Computed values

HoPdBi (F-43m) / r²SCAN / electronic density of states near the Fermi level (within about 0.2 eV): 2.553 states/eV per atom / mean Fermi speed: 0.817 10⁵ m/s / spin polarization near the Fermi level: -88.53 % / maximum local spin moment: 3.569 Bohr magnetons
Mg2Au3Ag4 (C2/m, no. 12), (001) facet, 8.1 Å thick film / r²SCAN / electronic density of states near the Fermi level (within about 0.2 eV): 0.324 states/eV per atom
Ca2Mg3Ag (P63/mmc, no. 194), (10-10) facet, 10.5 Å thick film / LDA / electronic density of states near the Fermi level (within about 0.2 eV): 0.785 states/eV per atom
MoPd2 (Cmcm, no. 63), (100) facet, 4.1 Å thick film / LDA / electronic density of states near the Fermi level (within about 0.2 eV): 1.542 states/eV per atom
Pd2ZnIn2, (100)-oriented slab, slab thickness of about 10 Å, indexed in the ordered cell, In atoms nearest the surface replaced with Tl / PBEsol / electronic density of states near the Fermi level (within about 0.2 eV): 0.427 states/eV per atom
Hf3Si (I4/mmm) / SCAN+rVV10 / electronic density of states near the Fermi level (within about 0.2 eV): 0.701 states/eV per atom / mean Fermi speed: 3.748 10⁵ m/s
Nb2Pt (I4/mcm, no. 140), (101) facet, 6.0 Å thick film / r²SCAN / electronic density of states near the Fermi level (within about 0.2 eV): 1.074 states/eV per atom
RbO3 (P21/c, no. 14), (010) facet, 8.5 Å thick film / r²SCAN / electronic density of states near the Fermi level (within about 0.2 eV): 0.683 states/eV per atom
V5Mo4Rh (P4/mmm, no. 123), (101) facet, 11.9 Å thick film / r2SCAN+rVV10 / electronic density of states near the Fermi level (within about 0.2 eV): 0.927 states/eV per atom
In4GaTe5 (Immm, no. 71), (001) facet, 10.8 Å thick film / HISS / electronic density of states near the Fermi level (within about 0.2 eV): 0.323 states/eV per atom
Sr2CaMg3, (110)-oriented slab, slab thickness of about 9 Å, indexed in the ordered cell, Ca atoms nearest the surface replaced with Na / EV93 / electronic density of states near the Fermi level (within about 0.2 eV): 0.916 states/eV per atom
Mg2YAg (F-43m, no. 216), (110) facet, 12.4 Å thick film / r2SCAN+D3(BJ)+SOC / electronic density of states near the Fermi level (within about 0.2 eV): 0.710 states/eV per atom
HfPt7 (I4/mmm, no. 139) / vdW-DF3-opt2 / electronic density of states near the Fermi level (within about 0.2 eV): 0.898 states/eV per atom
In3SnBi (C2/m, no. 12) / r²SCAN (remark: doubtful) / electronic density of states near the Fermi level (within about 0.2 eV): 0.433 states/eV per atom
Y2Rh3Si (P63/mmc, no. 194), (10-10) facet, 14.2 Å thick film / optB88-vdW / electronic density of states near the Fermi level (within about 0.2 eV): 0.614 states/eV per atom
YZnSn2 (P4/nmm, no. 129), (100) facet, 4.3 Å thick film / HSEsol / electronic density of states near the Fermi level (within about 0.2 eV): 0.629 states/eV per atom